First-principles data

r2SCAN run on H_i defect in amorphous In-Ga-Zn oxide, cation ratio In:Ga:Zn = 5:1:3, mean over O sites bonded to 2 In + 1 Ga + 1 Zn (remark: a learned potential made the glass; not checked against measurements) finished: energy relative to the average O site (charge +1) = 0.22 eV
r2SCAN run on oxygen vacancy in amorphous In–Zn–O (In:Zn = 2:1), mean over O sites bonded to 2 In + 2 Zn (remark: a learned potential made the glass; not checked against measurements) finished: energy relative to the average O site (charge +2) = 0.03 eV
r2SCAN run on an O vacancy in amorphous In-Ga-Zn oxide (In:Ga:Zn = 1:1:2), mean over O sites bonded to 1 In + 2 Ga + 1 Zn (remark: a learned potential made the glass; not checked against measurements) finished: energy relative to the average O site (charge +2) = 0.33 eV
r2SCAN run on oxygen vacancy in amorphous In–Ga–Zn–O (In:Ga:Zn = 4:1:1), mean over O sites bonded to 1 In + 2 Ga (remark: a learned potential made the glass; not checked against measurements) finished: energy relative to the average O site (charge +2) = 0.16 eV
r2SCAN run on interstitial hydrogen in amorphous indium zinc oxide (In:Zn = 1:5), mean over O sites bonded to 2 In + 1 Zn (remark: a learned potential made the glass; not checked against measurements) finished: energy relative to the average O site (charge +1) = -0.22 eV
r2SCAN run on interstitial hydrogen in amorphous indium gallium oxide (In:Ga = 3:1), mean over O sites bonded to 3 In + 1 Ga (remark: a learned potential made the glass; not checked against measurements) finished: energy relative to the average O site (charge +1) = 0.20 eV
r2SCAN run on interstitial H in non-crystalline InGaZnO4, mean over O sites bonded to 2 In + 1 Ga + 1 Zn (remark: a learned potential made the glass; not checked against measurements) finished: energy relative to the average O site (charge +1) = 0.19 eV
r2SCAN run on oxygen vacancy in amorphous In–Ga–Zn–O (In:Ga:Zn = 10:1:1), mean over O sites bonded to 2 In + 1 Ga (remark: a learned potential made the glass; not checked against measurements) finished: energy relative to the average O site (charge +2) = 0.07 eV
r2SCAN run on interstitial H in amorphous In-Ga-Zn oxide (In:Ga:Zn = 2:1:1), mean over O sites bonded to 1 In + 3 Zn (remark: a learned potential made the glass; not checked against measurements) finished: energy relative to the average O site (charge +1) = -0.08 eV
r2SCAN run on interstitial H in amorphous In-Ga oxide (In:Ga = 1:1), mean over O sites bonded to 3 In + 1 Ga (remark: a learned potential made the glass; not checked against measurements) finished: energy relative to the average O site (charge +1) = 0.20 eV
r2SCAN run on H_i defect in amorphous In-Ga-Zn oxide, cation ratio In:Ga:Zn = 2:1:3, mean over O sites bonded to 4 Zn (remark: a learned potential made the glass; not checked against measurements) finished: energy relative to the average O site (charge +1) = -0.13 eV
r2SCAN run on interstitial hydrogen in amorphous indium gallium oxide (In:Ga = 1:2), mean over O sites bonded to 1 In + 2 Ga (remark: a learned potential made the glass; not checked against measurements) finished: energy relative to the average O site (charge +1) = 0.00 eV
r2SCAN run on oxygen vacancy in amorphous In–Ga–O (In:Ga = 2:1), mean over O sites bonded to 3 Ga (remark: a learned potential made the glass; not checked against measurements) finished: energy relative to the average O site (charge +2) = 0.09 eV
r2SCAN run on an O vacancy in amorphous In-Ga-Zn oxide (In:Ga:Zn = 2:3:1), mean over O sites bonded to 2 In + 2 Zn (remark: a learned potential made the glass; not checked against measurements) finished: energy relative to the average O site (charge +2) = -0.23 eV
r2SCAN run on oxygen vacancy in amorphous In–Ga–Zn–O (In:Ga:Zn = 4:2:3), mean over O sites bonded to 3 In + 1 Zn (remark: a learned potential made the glass; not checked against measurements) finished: energy relative to the average O site (charge +2) = 0.01 eV
r2SCAN run on interstitial hydrogen in amorphous gallium zinc oxide (Ga:Zn = 1:2), mean over O sites bonded to 1 Ga + 3 Zn (remark: a learned potential made the glass; not checked against measurements) finished: energy relative to the average O site (charge +1) = 0.08 eV